r2SCAN run on monoclinic AgCdGaTe₃ (Cm, No. 8) finished: bulk modulus K = 43 GPa
r2SCAN+rVV10, without spin-orbit coupling, averaged at 300 K, over all directions run on orthorhombic CsLaCdS₃ (Cmcm, No. 63) finished: average effective mass of holes = 2.95 m_e
r2SCAN+U run on NaBeMnF5 (P-1) finished: enthalpy of formation = -3.2 eV per atom
evGW0 from r2SCAN run on triclinic HfZrO₄ (P1̄, No. 2) finished: E_g^dir (evGW₀) = 6.10 eV
r2SCAN run on Ti5NbC3 (C2/m) finished: bulk modulus K = 146 GPa
HSE06 run on Dy2CdS4 (Fd-3m) (remark: 4f levels left out) finished: calculated direct band gap = 2.02 eV, calculated band gap with SOC = 1.97 eV; vs experiment: band gap 2.5 eV (spinel), band gap 2.5 eV (spinel, another study gives 1.20 eV)
r2SCAN run on orthorhombic Ti₂Pd₃ (Cmcm, No. 63) finished: equilibrium crystal shape (ECS) elongation = 1.05, Wulff shape flatness = 1, surface area fraction of the dominant form on the equilibrium crystal shape = 27 %, weighted surface energy γ̄ (Wulff shape) = 1.84 J/m2, nanoparticle formation energy (size 5 nm) = -0.390 eV per atom, degree of sphericity of the equilibrium crystal habit = 0.94
r2SCAN run on SnSiS4 (I-4) finished: modulus of rigidity = 14 GPa, Young's modulus (Y) = 34 GPa
r2SCAN+U run on orthorhombic Y₂Mo₃O₁₂ (Pba2, No. 32) finished: bulk modulus K = 47 GPa
r2SCAN+rVV10 run on anti-Th3P4-type La₄Bi₃(111) surface finished: surface energy σ = 1.0 J/m2
r2SCAN run on cubic Hf₆In₂N(111) surface (Fm3̄m, No. 225) (remark: on (111), with the saddle 0.53 eV below the gas) finished: r2SCAN E_act for surface dissociation of H₂ (gas-phase initial state) = 0 eV
HSE06+D3 run on orthorhombic SrSnO₂ (Pmmn, No. 59) finished: enthalpy of formation = -2.1 eV per atom